Formula, Symmetry, Theory, Result, experiment
Ba2HfTiO6, Fm-3m, r2SCAN meta-GGA, atomic volume 13.6 Å³ per atom, -
Sc2GeB2, P-6m2, r2SCAN meta-GGA, E_f -0.77 eV per atom, -
MgGa2, P-62m, DFT (PBEsol), volumetric mass density 4.95 g cm⁻³; DOS at the Fermi level 0.30 per eV per atom, -
K3HTe, Pm-3m, HSE06 hybrid DFT, theoretical band gap Eg 3.91 eV, -
Zn2SiSe4, I-4, r2SCAN meta-GGA, volumetric mass density 4.84 g cm⁻³; energy above the convex hull of competing phases 25 meV per atom; E_coh 3.22 eV per atom, -
AcGeS, P4/nmm, r²SCAN+rVV10, E_f -1.53 eV per atom, -
CaGa2I4, C2/m, DD-RSH-CAM with spin-orbit coupling, theoretical lowest direct band-to-band transition energy minus band gap in DD-RSH-CAM 0.13 eV, -
InGaS3, R3m, r2SCAN meta-GGA, largest principal effective mass of holes 14.97 m_e; vertical energy spacing from the valence band edge to the next band below 0.23 eV; smallest vertical gap to the next band up among states near the conduction band edge 2.12 eV; smallest energy separation to the next band among states near the valence band maximum 0.00 eV; r²SCAN mean in-plane hole mass 1.17 m_e, -
Sb2O3 (diantimony trioxide), P21, the Bethe-Salpeter equation (on r²SCAN's bands), lowest singlet exciton binding energy from the Bethe–Salpeter equation 0.345 eV; energy of the first bright exciton relative to the lowest singlet exciton 0.000 meV; total oscillator strength of the lowest bright exciton 0.79 per nm³; first bright exciton's oscillator strength in its most strongly absorbed polarisation 2.4 per nm³; singlet–triplet exchange splitting of the lowest exciton 314.8 meV, -
Be3B2N, P-6m2, "a learned potential, quasi-harmonic to first order, on a structure that the potential relaxed and DFT didn't", thermal expansion coefficient along the c axis at 300 K from a machine-learned potential 6.2 10⁻⁶/K, -
LiBeP, P4/nmm, r²SCAN+rVV10, volumetric mass density 2.01 g cm⁻³; energy above the convex hull of competing phases -127 meV per atom; E_coh 3.68 eV per atom, density 1.98 g/cm³ (anti-PbFCl type)
SbIF2, Amm2, r2SCAN meta-GGA, theoretical Kane parameter Ep for the transition across the lowest direct bandgap 9.96 eV, -